When V_O near the a-SiO2/1L-MoS2 interface (8.0 Å into the amorphous SiO2 from interface 1, total charge 0, reaction: Si-Si + H2O → Si-OH + H-Si) is calculated with HSE06+D3(BJ) (remark: one path at one site in one model; may include a change elsewhere in the stack; not checked against measurements), the energy of the initial state with respect to the neutral site plus free H2O is 0.07 eV, the transition-state energy relative to the isolated neutral site and gas-phase H2O is 0.99 eV and the final-state energy relative to the isolated neutral site and gas-phase H2O is -1.97 eV.
When an O vacancy near the interface of SiO2 on Si0.5Ge0.5(001) strained to Si (0.9 Å into the Si0.5Ge0.5 from interface 1, total charge 0, reaction: Si-Si + H2O → Si-OH + H-Si) is calculated with r²SCAN (remark: one path at one site in one model; the bonds that change differ from those named; the reactants have a lower arrangement; not checked against measurements), the energy of the initial state with respect to the neutral site plus free H2O is -0.10 eV.
We ran r²SCAN on an ordinary Si-O bond near the interface of Si4O5N2 with Si(001) (1.4 Å into the amorphous Si4O5N2 from interface 1, total charge 0, reaction: among the atoms of Si-O + H2O, a step that breaks O-H and forms Si-O and O-H) (remark: one path at one site in one model; not checked against measurements) and found that its energy of the initial state with respect to the neutral site plus free H2O is -0.36 eV and its final-state energy relative to the isolated neutral site and gas-phase H2O is 0.55 eV.
We ran r²SCAN+rVV10 on a near-interface Si-O bond in nitrided SiO2 on Si(001) (0.9 Å into the amorphous SiO2 from interface 1, total charge 0, reaction: among the atoms of Si-O + H2O, a step that breaks O-H and forms Si-O and O-H) (remark: one path at one site in one model; the reactants have a lower arrangement; not checked against measurements) and found that its energy of the initial state with respect to the neutral site plus free H2O is -0.34 eV.